Simulation summary

Calculations on VNi₂Se₄ (C2/m) with r²SCAN yield a formation energy of -0.55 eV per atom.
With r²SCAN, we obtain for Sn₅GaMg₆ (P2/m) a formation energy of -0.08 eV per atom.
With r²SCAN, we obtain for Ga₂Cs₂As₂O₇ (Imm2) a formation energy of -1.84 eV per atom.
With r2SCAN+rVV10, we obtain for Cs2Rb2CdSb2 (R-3m) a formation energy of -0.54 eV per atom.
With r2SCAN+rVV10, we obtain for U₂H₂BrCl₃ (P3m1) a formation energy of -1.62 eV per atom.
With r2SCAN+rVV10, we obtain for Bi₂AuAgCa₂ (Pm) a formation energy of -0.70 eV per atom.
With r2SCAN+rVV10, we obtain for MgCuCl₃ (P2₁/m) a formation energy of -1.55 eV per atom.
With r2SCAN+U, we obtain for Mn₇FeP₁₂O₄₈ (P1) a formation energy of -2.04 eV per atom.
Calculations on Al₄Ni₁₅Mn (P4/mmm) with r²SCAN yield a formation energy of -0.38 eV per atom.
With r2SCAN+rVV10, we obtain for Ag₂SrNaTe₄ (I4mm) a formation energy of -0.76 eV per atom.
Calculations on SrK₂Cl₄ (Pbam) with r2SCAN+rVV10 yield a formation energy of -2.56 eV per atom.
Calculations on Pr2GeBr2 (P-3m1) with r2SCAN+rVV10 yield a formation energy of -1.68 eV per atom.
Calculations on Hg₂NaCs₃F₈ (P-3m1) with r²SCAN yield a formation energy of -2.33 eV per atom.
With r²SCAN, we obtain for Rh₆ZrGe₄ (P-6m2) a formation energy of -0.67 eV per atom.
With r²SCAN, we obtain for Al₄Ru₅Ge (P4/mmm) a formation energy of -0.63 eV per atom.
With r2SCAN+rVV10, we obtain for BiCsSe₂ (R3m) a formation energy of -0.92 eV per atom.
Calculations on LaCo2Ga (Pmma) with r²SCAN yield a formation energy of -0.29 eV per atom.
With r2SCAN+U, we obtain for MoZnCu₂La₄O₁₂ (C2/m) a formation energy of -2.68 eV per atom.
Calculations on PtNi₂Cr (I-4m2) with r²SCAN yield a formation energy of -0.16 eV per atom.
With r²SCAN, we obtain for ReCaO₄Cl (C2/m) a formation energy of -2.27 eV per atom.
With r²SCAN, we obtain for NaLiHgO2 (P3m1) a formation energy of -1.18 eV per atom.
With r²SCAN, we obtain for Au₂Y₂GeSi (P-6m2) a formation energy of -0.90 eV per atom.
Calculations on InAlSb2 (R3m) with r2SCAN+rVV10 yield a formation energy of -0.20 eV per atom.
Calculations on Rh₄Tb₃Ge₁₃ (Pm-3n) with r²SCAN yield a formation energy of -0.53 eV per atom.